Calculated properties

Compound & System & Theory & Remark & Result \\
\hline
phosphosilicate glass (PSG) with P:Si = 1:8 (Si32P4O74 model) & reaction P-O + HF → P-F + H-O of one molecule with one P-O bond, at one 1.59 Å bond picked for a low product, with the attacked P bonded to 4 O, and the leaving O to 2 P at an angle of 132° to the bond, with the molecule beside it, before it reacts & r²SCAN+rVV10 & the glass is a bond-switching model & Bader charge of the attacked P 3.77 e; Bader charge of the leaving O -1.55 e; Bader charge of the molecule's F -0.80 e; Bader charge of the transferred H 0.76 e \\
amorphous Si28B6P4O75 (BPSG, 3 B : 2 P : 14 Si) & reaction P-O + H2 → P-H + H-O of one molecule with one P-O bond, at the transition state for a representative 1.56 Å P–O bond, attacked P coordinated by 4 O, leaving O by 1 P and 1 Si at 143° to the bond & r²SCAN+rVV10 & the glass is a bond-switching model; other bonds change too; the highest of 2 saddles; the H passes by way of another atom; a higher saddle may lie on the way & Bader charge of the attacked P 3.73 e; Bader charge of the leaving O -1.61 e; Bader charge of the molecule's attacking H -0.54 e; Bader charge of the transferred H 0.56 e \\